{"formula": "Sr2CuRuO6", "sg": "I4/m", "xc": "r2SCAN+U", "reflectivity at 450 nm [%]": 29, "reflectivity at 550 nm [%]": 30, "reflectivity at 633 nm [%]": 28, "reflectivity at 650 nm [%]": 28}
{"formula": "CaNi4B", "sg": "P6/mmm", "xc": "r2SCAN", "E_f [eV per atom]": -0.28}
{"formula": "CeNi9In2", "sg": "P4/mbm", "xc": "r2SCAN", "minimum Ni–Ni interatomic distance [Å]": 2.37, "nearest-neighbour bond length d(Ni–In) [Å]": 2.62, "nearest-neighbour bond length d(Ce–Ni) [Å]": 3.00}
{"formula": "Zr3InC2 MAX phase", "xc": "r2SCAN", "remark": "metallic, and in good metals electrons carry most of the heat", "Pugh's ratio B/G": 1.41, "speed of longitudinal sound waves [km s⁻¹]": 6.45, "vt [km s⁻¹]": 3.90, "vm [km s⁻¹]": 4.31, "Debye temp. [K]": 502, "κL,min [W/(m·K)]": 1.2}
{"formula": "YCu4Si3", "sg": "P4/mmm", "xc": "r2SCAN", "Y 4d PDOS at EF (states/eV/Y atom)": 0.50, "Cu 3d PDOS at EF (states/eV/Cu atom)": 0.12, "Si 3p PDOS at EF (states/eV/Si atom)": 0.34}
{"formula": "La8PtGe5", "sg": "I-4", "xc": "r2SCAN", "plasma energy [eV]": 0.62, "RMS Fermi velocity [×10⁵ m/s]": 1.52, "product of resistivity and mean free path [×10⁻¹⁶ Ω m²]": 213, "minimum plasma energy ħω_p [eV]": 0.50, "ħω_p (max) [eV]": 0.67, "product of resistivity and electron mean free path along the most favourable axis [×10⁻¹⁶ Ω m²]": 178}
{"formula": "barium zinc niobate", "sg": "P-3m1", "xc": "r2SCAN", "average QTAIM atomic volume of Ba [Å³]": 21.4, "average QTAIM atomic volume of Zn [Å³]": 8.8, "average QTAIM atomic volume of Nb [Å³]": 8.9, "average QTAIM atomic volume of O [Å³]": 12.8}
{"formula": "Y4Pd2Zn", "sg": "R-3m", "xc": "r2SCAN", "average QTAIM atomic volume of Y [Å³]": 18.2, "average QTAIM atomic volume of Pd [Å³]": 36.4, "average QTAIM atomic volume of Zn [Å³]": 24.4}
{"formula": "Ag3Cr2TiSe6", "sg": "C2/m", "xc": "r2SCAN", "average QTAIM atomic volume of Ag [Å³]": 26.8, "average QTAIM atomic volume of Cr [Å³]": 10.5, "average QTAIM atomic volume of Ti [Å³]": 10.5, "average QTAIM atomic volume of Se [Å³]": 27.2}
{"formula": "Ni5PtZn2", "sg": "Cmmm", "xc": "r2SCAN", "nearest-neighbour bond length d(Ni–Zn) [Å]": 2.48, "minimum Ni–Ni interatomic distance [Å]": 2.51, "nearest-neighbour bond length d(Ni–Pt) [Å]": 2.57}
{"formula": "tetragonal Heusler Rh2FeSb", "xc": "r2SCAN", "plasma energy [eV]": 5.20, "RMS Fermi velocity [×10⁵ m/s]": 5.74, "product of resistivity and mean free path [×10⁻¹⁶ Ω m²]": 12.2, "minimum plasma energy ħω_p [eV]": 4.57, "ħω_p (max) [eV]": 6.28, "product of resistivity and electron mean free path along the most favourable axis [×10⁻¹⁶ Ω m²]": 9.95}
{"formula": "Ni6Be5B", "sg": "Cmmm", "xc": "r2SCAN", "ε2 at 3 eV excluding the intraband (Drude) term": 10, "ε2 at 5 eV excluding the intraband (Drude) term": 5.6}
{"formula": "LaPtAl4", "sg": "Cmcm", "xc": "r2SCAN", "unscreened free-electron (Drude) plasma energy [eV]": 4.19, "unscreened plasma energy (minimum over polarisation directions) [eV]": 2.96, "lowest plasmon energy [eV]": 14.69, "plasmonic figure of merit −ε′/ε″ at 633 nm": 0.22, "opaque-surface solar absorptance α_sol [%]": 39, "luminous transmittance T_lum for a 10 nm thin film [%]": 22}
{"formula": "MoCo2Rh", "sg": "Amm2", "xc": "r2SCAN + SOC", "MAE/V [MJ/m³]": 0.97, "E_MAE [meV per magnetic atom]": 0.15}
{"formula": "Pd3Se2S", "sg": "P42/mbc", "xc": "r2SCAN", "in-plane (ab) electron effective mass [mₑ]": 0.32, "effective electron mass in the c direction [mₑ]": 0.31}
{"formula": "Ba2AgGaSe5", "sg": "Cmc21", "xc": "r2SCAN+rVV10", "Ga 4p electron count per atom (filled states)": 1.8, "Se 4p electron count per atom (filled states)": 4.8, "occupied Se 4p band centre relative to the VBM [eV]": -2.82}
{"formula": "Hf2VIr3", "sg": "R-3m", "xc": "r2SCAN", "abs. cross section per particle volume (small sphere in water, 400–700 nm) [μm²/μm³]": 9.5, "abs. cross section per particle volume (small sphere in water, 700–1350 nm) [μm²/μm³]": 3.2}
{"formula": "RbCaYBr6", "sg": "P-31c", "xc": "r2SCAN+rVV10", "splitting of the top two valence bands [eV]": 0.00}
{"formula": "LaRh2Al9", "sg": "I41/amd", "xc": "r2SCAN", "real part of the dielectric function at 633 nm": -0.51, "imaginary part of the dielectric function at 633 nm": 26}
{"formula": "C14H8N2", "sg": "P21/c", "xc": "r2SCAN+rVV10", "nearest-neighbour bond length d(C–H) [Å]": 1.08, "nearest-neighbour bond length d(C–N) [Å]": 1.16, "minimum C–C interatomic distance [Å]": 1.38}
{"formula": "NaAgGa2Cl8", "sg": "P-3", "xc": "r2SCAN+rVV10", "theoretical Eg [eV]": 3.45}
{"formula": "NaEuBO3", "sg": "C2/m", "xc": "r2SCAN", "saturation magnetic polarisation Js [T]": 1.13}
{"formula": "Mg14InAl", "sg": "P4/mmm", "xc": "r2SCAN", "In 5s PDOS at EF (states/eV/In atom)": 0.054, "In 5p PDOS at EF (states/eV/In atom)": 0.55, "Al 3p PDOS at EF (states/eV/Al atom)": 0.60}
{"formula": "CaAuBi", "sg": "P63mc", "xc": "r2SCAN+rVV10", "G-modulus [GPa]": 27.2, "E [GPa]": 70.9, "Poisson's ratio": 0.30, "crystallographic density Dx [g/cm³]": 9.62, "bulk modulus (K) [GPa]": 57.9, "Ranganathan–Ostoja-Starzewski anisotropy index": 0.51}